Calculated properties

adsorbed O atom on the bare (111) surface of gold, adsorbate loading of 0.86 per nm²; r2SCAN+rVV10 (remark: the real surface's reconstruction is left out); shortest bond from adsorbate O to surface Au 2.12 Å
isolated system of one neutral nickel atom and one neutral gold atom, lowest-lying state found, central collision (b = 0), energy in the centre-of-mass frame; scalar-relativistic PBE0 (remark: not checked against measurements); distance of closest approach (at 1 eV) 1.843 Å; distance of closest approach (at 3 eV) 1.753 Å; distance of closest approach (at 10 eV) 1.582 Å; distance of closest approach (at 30 eV) 1.369 Å; distance of closest approach (at 100 eV) 1.108 Å; distance of closest approach (at 300 eV) 0.877 Å
Si(111) covered by 1 ML H (one per top Si atom), etch step (*Si)3SiH + MeOH(g) → (*Si)3Si(OCH3) + H2(g) (MeOH replacing H), 1.15 nm² supercell; ωB97M-V//r2SCAN+rVV10 (remark: r2SCAN+rVV10 missed its lab check on barriers); activation barrier (from the adsorbed state) 1.63 eV; transition-state energy (relative to the separated reactants) 1.41 eV; reverse barrier (from the adsorbed products) 2.15 eV; overall barrier (largest rise from any state to a later one, desorption included) 1.63 eV
Al3Y in P63/mmc, 0.2 at.% excess Al; PBEsol + dilute-defect thermodynamics (remark: the same calculation in r2SCAN missed its lab check on diffusion in compounds); effective activation energy at 300 °C of diffusion by the Al vacancy, formation plus migration (in the basal plane) 3.85 eV; effective activation energy at 300 °C of diffusion by the Al antisite-vacancy pair, formation plus migration (in the basal plane) 3.63 eV; effective activation energy at 300 °C of diffusion by the Y antisite-vacancy pair, formation plus migration (in the basal plane) 7.46 eV; effective activation energy at 300 °C of diffusion by the Al interstitial, formation plus migration (in the basal plane) 2.90 eV
gaseous CoBr(CO)2, name: bromodicarbonylcobalt; ωB97X-D3(BJ); Co-Br distance 2.282 Å; Co-C distance (center to ligand) 1.898 Å; smallest Br-Co-C angle 128 degrees; largest Br-Co-C angle 130 degrees; C-Co-C angle 102 degrees
amorphous Ga2O3, Ga atom (bonded to 5 O; 3.90 Å from the defect) at an O vacancy (charge 0; the missing O was bonded to 3 Ga; nearest metals Ga at 1.3 Å, Ga at 1.7 Å, Ga at 2.4 Å, Ga at 3.3 Å and Ga at 3.7 Å); HSE06 on r2SCAN geometries (remark: such values missed their lab check; a learned potential made the glass); quadrupole coupling C_Q of ⁷¹Ga -20.6 MHz
hydroxylated (0001) surface of α-quartz SiO2 with 9.7 geminal Si-OH groups per nm², etch step (*O)2Si(OH)2 + H2O(g) + NH3(g) → (*O)Si(OH)3 + *OH + NH3(g) (H2O breaking the Si-O back bond, with NH3 as the proton's relay), cell area 1.44 nm²; rev-vdW-DF2//r2SCAN+rVV10 (remark: r2SCAN+rVV10 missed its lab check on barriers); activation barrier (from the adsorbed state) 1.36 eV; transition-state energy (relative to the separated reactants) 0.25 eV; reverse barrier (from the adsorbed products) 0.06 eV
adsorbate-free Si0.75Ge0.25(001)-(2×1) with its in-plane lattice constrained to that of Si (−1.0%), reaction SiH4(g) → SiH3* + H* (dissociative adsorption) at the two atoms of one dimer (bare Si and bare Si), 2.36 nm² supercell; transition-state theory on HSE06-D3(BJ)//r2SCAN+rVV10 (remark: r2SCAN+rVV10 missed its lab check on barriers; one random arrangement of the alloy); log10 of the rate of crossing the barrier in s⁻¹ (from the gas at 1 Torr, per free site, 400 °C) 3.7; log10 of the rate of crossing the barrier in s⁻¹ (from the gas at 1 Torr, per free site, 600 °C) 3.6; log10 of the rate of crossing the barrier in s⁻¹ (from the gas at 1 Torr, per free site, 800 °C) 3.5; log10 of the rate of crossing the barrier in s⁻¹ (from the gas at 1 Torr, per free site, 1000 °C) 3.5; log10 of the rate constant of crossing the barrier in s⁻¹ (from the adsorbed state, 400 °C) 9.2; log10 of the rate constant of crossing the barrier in s⁻¹ (from the adsorbed state, 600 °C) 9.8
gaseous IrHF, name: fluorohydridoiridium; r2SCAN-D4//ωB97X-D3(BJ) (remark: not checked against measurements; a ground state's spin is unsure); vertical ionization energy 9.44 eV; adiabatic ionization energy 9.30 eV; adiabatic electron affinity 2.59 eV
β-Si3N4(0001) with 6.0 NH2 and 6.0 NH per nm², band of the rock of NH2 bonded to Si (the lower in wavenumber of 2 such; one mode per cell) at the reacting site after the step N-H* + HfCp(NMe2)3 → N-Hf(C5H5)(NMe2)2* + HNMe2, 1.5 nm² cell; r2SCAN+rVV10 (remark: such values missed their lab check in r2SCAN+rVV10; the product may have lower forms; less sure, as it couples to atoms that were held); harmonic wavenumber 851 cm-1; harmonic wavenumber with D in place of H 647 cm-1
a-HfO2 with 6.7 F/nm², reaction Hf* + F* + CH3OH(g) → Hf(OCH3)* + HF(g) at a top Hf atom (originally bonded to 5 F and 1 O), 1.19 nm² supercell; r2SCAN+rVV10 (remark: not checked against measurements; one patch of a glass that a learned potential made; the surface is metastable, as it has a lower form); reaction energy of the ligand's uptake 0.04 eV
bare IrO2(110), etch step XeF2(g) → F (on 1 Ir) + XeF (near the surface, with no covalent bond to it) (XeF2 breaking its Xe-F bond), 1.20 nm² cell; r2SCAN+rVV10 (remark: not checked against measurements; no saddle was found); activation barrier (from the start of the path) 0.00 eV
bond-breaking step that turns adsorbed CH3C(CH3)NCCHN into adsorbed CH3C(CH2)NCCHN plus hydrogen adatom on Al/Co-terminated CoAl(110); rev-vdW-DF2; C-H distance in the transition state (breaking bond) 1.52 Å; magnitude of the transition state's imaginary frequency (rigid slab) 965 cm-1; net Bader charge on the adsorbate in the transition state -2.16 e; zero-point correction to the forward barrier -0.18 eV
gas-phase reaction Ir(C5Me5)(CO)2 + NH3 → Ir(NH2)(CO)2 + C5Me5H; PBE0-D3(BJ); magnitude of the transition state's imaginary frequency 389 cm-1; N-H distance in the transition state (breaking bond) 1.519 Å; Ir-C distance in the transition state (breaking bond) 3.241 Å; C-H distance in the transition state (forming bond) 1.219 Å; Ir-N distance in the transition state (forming bond) 2.064 Å
an isolated pair of neutral Ge and Re atoms, lowest electronic state found, spin-unrestricted; scalar-relativistic MP2 (remark: less sure, as one determinant describes the pair poorly; unlike r2SCAN's); net number of unpaired spins (1.3 Å apart) 1
CHNH2* ⟶ CHNH* + H* at the Si-terminated (011) facet of IrSi (lattice constants b < a < c); harmonic transition-state theory on r2SCAN+rVV10//rev-vdW-DF2 (remark: the same calculation in rev-vdW-DF2 missed its lab check on barriers); log10 of the forward rate constant in s⁻¹ (200 °C) 6.5; log10 of the forward rate constant in s⁻¹ (300 °C) 7.6; log10 of the forward rate constant in s⁻¹ (400 °C) 8.5; log10 of the backward rate constant in s⁻¹ (300 °C, per site at unit coverages) 2.2